Computed values

Within WC, C4NbTi3 (R-3m) is found to have an electronic DOS in a window of about ±0.4 eV centered on the Fermi energy of 0.250 states/eV per atom.

Within r2SCAN meta-GGA, Sr(La) in LaPd2Sb2 (P4/nmm) (1 of 6 replaced) is found to have an electronic DOS in a window of about ±0.4 eV centered on the Fermi energy of 0.368 states/eV per atom.

TaMoSe4 (P-6m2) was studied in r²SCAN+rVV10, where its electronic DOS in a window of about ±0.4 eV centered on the Fermi energy equals 0.341 states/eV per atom.

AsGa2InP2 (P4mm) was studied in PBE+D4, where its electronic DOS in a window of about ±0.4 eV centered on the Fermi energy equals 0.368 states/eV per atom.

Within r2SCAN meta-GGA, neutral Se(S) in ordered HfS0.5SeTe0.5 (Pm) (24-site supercell) (remark: doubtful) is found to have an electronic DOS in a window of about ±0.4 eV centered on the Fermi energy of 0.060 states/eV per atom.

Within DFT (PBE), neutral V(Al) in AlMo6Pt (Pm-3) (32-site supercell) is found to have an electronic DOS in a window of about ±0.4 eV centered on the Fermi energy of 0.797 states/eV per atom.

Within DFT (PBEsol), neutral Ti(Nb) in Co4NbTi (F-43m) (24-site supercell) is found to have an electronic DOS in a window of about ±0.4 eV centered on the Fermi energy of 1.441 states/eV per atom, a DOS spin polarization near E_F of -6.14 % and a largest on-site spin moment of 0.234 μB.

NaLiMo2O6 (R32) was studied in DFT (PBE), where its electronic DOS in a window of about ±0.4 eV centered on the Fermi energy equals 0.245 states/eV per atom.

A neutral Si vacancy (next to 4 Ni, 2 Pt and 4 Si) in PtNiSi2 (P4mm) (32-atom cell) was studied in DFT (PBEsol), where its electronic DOS in a window of about ±0.4 eV centered on the Fermi energy equals 0.200 states/eV per atom.

Within DFT (PBEsol), Cl substituting for N (site 1 of 3) in Ti3Hf2C2N3 (R3m) (16.7% Cl) is found to have an electronic DOS in a window of about ±0.4 eV centered on the Fermi energy of 0.405 states/eV per atom.

O substituting for N (next to 3 Ta and 3 W) in Ta3WN4 (P-6m2) (25% O) was studied in SCAN, where its electronic DOS in a window of about ±0.4 eV centered on the Fermi energy equals 0.211 states/eV per atom.

Within rev-vdW-DF2, Bi substituting for Te (site 6 of 8) in W3MoTe8 (Pm) (12.5% Bi) is found to have an electronic DOS in a window of about ±0.4 eV centered on the Fermi energy of 0.413 states/eV per atom.